Computed values

| formula | method | remark | activation enthalpy ΔH‡ at 298 K for the doublet pathway from isolated reactants [kJ mol⁻¹] |
|---|---|---|---|
| homogeneous gas-phase silylation step MoF5 + SiH2Cl2 → Mo(SiHCl2)F4 + HF | PBE0-D3(BJ)//ωB97X-D3(BJ) | not checked against measurements | 132.5 |